Calculated properties

According to PBE0@PBE, rhombohedral CdZnTe2 (cadmium zinc telluride) (R3m) has a calculated minimum direct band gap of 2.254 eV.
At the r2SCAN+D3(BJ) level, a freestanding sheet of monoclinic InSe (4L) shows an energy of cleavage of 0.43 J m-2.
According to PBE, the (11-20) rhombohedral InAlPAs surface (R3m) (8.1 Å thick film) has a CBM depth below vacuum of 4.00 eV.
According to HSE06, the (0001) surface of corundum-type In2O3 (R-3c) (7.3 Å film) has an E_vac − E_VBM of 7.76 eV. In experiments on In2O3 (Ia-3), the ionisation energy is 8.15 eV.
According to PBEsol, Y2AlSi2 (Immm) has a density of states within about 0.2 eV of the Fermi energy of 0.472 states/eV per atom.
At the HSE06 level, tetragonal ScSi2TaO8 (I-4m2) shows a calculated largest energy gap near the Fermi level of 5.287 eV and a calculated electronic gap between occupied and empty levels of 5.287 eV.
At the rev-vdW-DF2 level, a freestanding sheet of HfPtSe2Te2 (remark: doubtful: the cells may differ in a second way, such as a distortion that only some of them made, so their differences needn't come from the stated change) shows an E_vac − E_VBM of 4.68 eV.
According to PBEsol, a (001) slab of cubic EuTe (europium telluride) (Fm-3m) (12.7 Å thick film) has a total magnetic moment per atom of 3.49 Bohr magnetons per atom.
According to PBEsol, the (100) tetragonal Li3Cl2I surface (I4/mmm) (3.9 Å thick film) has a calculated energy band gap of 3.52 eV.
According to r2SCAN+D3(BJ)-ATM, a neutral sulfur monovacancy (V_S) (site 1 of 3) in trigonal Ga8Se5S3 (P3m1) (48-atom simulation cell, with respect to the elemental phases) has a ΔEf of 3.70 eV.
According to RPBE, a (010) slab of orthorhombic YTaSi2 (yttrium tantalum silicide) (Pmc21) (5.3 Å thick film) has a density of states within about 0.2 eV of the Fermi energy of 0.873 states/eV per atom.
According to PBEsol, a neutral silicon monovacancy (V_Si) (5-fold site) in tetragonal ThRhSi3 (thorium rhodium silicide) (I4mm) (25-atom simulation cell, with respect to the elemental phases) has a ΔEf of 2.06 eV.